Computed values

Formula  Symmetry  System  Theory  Theoretical band gap [eV]
PdGeSi  P4/nmm, No. 129  -  HSE  0.00
Sc2Ba2O5  P4/mmm, No. 123  under an applied pressure of 9 GPa  revPBE0  3.89
Mo3NbS7Se  Cm, No. 8  -  r2SCAN+SOC  0.00
HgCd2O3  Imm2, No. 44  -  HSE  0.33